Simulation summary

At the ωB97X-D3(BJ) level, gaseous SbCl3(thf)⁺ (doublet, cation of: trichloro(tetrahydrofuran)antimony) shows a zero point energy (ZPE) of 3.359 eV.
At the ωB97X-D3(BJ) level, gaseous VEt3(OH) (name: triethyl(hydroxo)vanadium) shows a zero point energy (ZPE) of 5.584 eV.
According to ωB97X-D3(BJ), gaseous Ru(vtms)(CO)4 (name: tetracarbonyl(vinyltrimethylsilane)ruthenium) has a zero point energy (ZPE) of 5.194 eV.